* CdIn4P4Se in R3m: r²SCAN with spin-orbit coupling inversion energy by r2SCAN (negative if inverted) 0.88 eV
* ZrPbO4 in P2/c, monoclinic: HSE06 hybrid DFT calculated least direct gap 3.52 eV, calculated band gap with spin-orbit coupling 3.36 eV
* MnAg2GeS4 in I-4, tetragonal: derived from Berry phases under strain for piezoelectricity (r²SCAN, with HSE06's ε∞) sensing figure of a clamped film 5.4 GV/m
* lakargiite (ZrCaO3): r2SCAN meta-GGA density 4.62 g/cm³, energy above competing phases -20 meV/atom, cohesive energy 6.85 eV/atom [measured: density = 4.621 g/cm³ (perovskite type, X-ray cell volume)]
* KCa(CO3)F in P-6m2: r2SCAN meta-GGA shear modulus 31 GPa, Young's modulus 80 GPa
* Rb2GeS3 in C2/m: Boltzmann equation in the hybrid HSE06 mean width of the phonons, as a share of their frequency, in HSE06 at 300 K 8.3 %
* MoCr2 in Fd-3m, (331) surface, no spin: r²SCAN+rVV10 work function 4.4 eV
* BeSiAsP in Cc, monoclinic: derived from AMSET without the carriers' screening of phonons (r²SCAN's bands fitted to HSE06's, with spin-orbit coupling), and from the phonons' Boltzmann equation (r²SCAN) peak figure of merit with electrons at 900 K for the lattice scaled from 300 K 0.215
* TmTb3 in I4/mmm, tetragonal: r2SCAN meta-GGA spread of the superconducting gap over the Fermi surface in r2SCAN 27 %, coherence length without defects in r2SCAN 89 nm, London penetration depth without defects in r2SCAN 62 nm, product of λ and the phonons' mean square energy in r2SCAN 61 meV², logarithmic mean energy of the phonons that couple in r2SCAN 7.9 meV, depairing current density without defects 29 MA/cm²
* BeAg2GeO4 in Pc, monoclinic, bands: hse06, direction: fastest, kelvin: 600, field: 100, length: 50: ensemble Monte Carlo (on r²SCAN's valleys corrected by HSE06) maximum drift velocity of electrons at 600 K 1.823 10⁷ cm/s, field at which electrons reach 90% of their maximum velocity at 600 K 360 kV/cm, drift velocity of electrons at 100 kV/cm and 600 K 0.52 10⁷ cm/s, mean energy of electrons at 100 kV/cm and 600 K 0.090 eV, mean velocity of electrons over their first 50 nm at 100 kV/cm and 600 K 0.49 10⁷ cm/s, electron mobility along the field by Monte Carlo at 600 K 54 cm²/(V s)
* SnSbTe3 in R3m, rhombohedral: r²SCAN+rVV10 magnetic moment 0.0 μB/atom
* wolframite TaInO4: DD-RSH-CAM with spin-orbit coupling calculated excess of the least direct gap over the band gap by DD-RSH-CAM 0.17 eV